DFT results

With r²SCAN, we obtain for tetragonal CoCuSb (P4/nmm, No. 129) a permittivity at 633 nm (ε1) of 2.9 and a permittivity at 633 nm (ε2) of 15.

With r²SCAN, we obtain for CaRhZn2Ga (Imm2) a permittivity at 633 nm (ε1) of -7.7 and a permittivity at 633 nm (ε2) of 11.